Within r²SCAN, with independent particles, Li2Dy3Ga9 (No. 71) is found to have a film's extinction coefficient k at 193 nm of 2.28 and a film's refractive index n at 193 nm of 0.87.
Within r²SCANh, Li2ZnGeO4 (No. 31) is found to have a calculated least direct gap of 4.79 eV, a calculated band gap with spin-orbit coupling of 4.79 eV, a density of 4.22 g/cm³ and an energy above competing phases of -35 meV/atom.